We ran r2SCAN+rVV10 on a loss peak (mostly the O-H stretch of hydrogen-bonded OH bonded to Si; the higher in wavenumber of 2 such) in the infrared difference spectrum (after less before, reacting groups only, field normal to the surface, 20 cm-1 line width) of the step O-H* + SiMe3Cl → O-SiMe3* + HCl on a-SiO₂ terminated by OH at an areal density of 4.1 nm⁻² (1.5 nm² cell) (remark: such values missed their lab check in r2SCAN+rVV10; one small patch, and a learned potential made the glass; the product may have lower forms) and found that its harmonic normal-mode frequency is 3676 cm^-1. When the band of the bend of SiH bonded to three Si (4 modes per cell) at the reacting site after the step Cl* + H* → HCl(g) (with one atom from each of two neighbouring top atoms that aren't dimerised (SiH-Cl and SiH-H); each site atom also has an outer H) on otherwise H-terminated Si(001)-2×1 (2.4 nm² cell) is calculated with DFT (PBEsol) (remark: the product may have lower forms), the intensity-weighted average harmonic wavenumber is 591 cm^-1. When interstitial H next to interstitial O in β-Si3N4 (P63/m) (charge +1, C1 symmetry, local vibrational mode: the highest of 2, mainly a stretch of O-H) is calculated with HSE06 at r2SCAN's lattice, the mode frequency (harmonic) is 3557 cm^-1.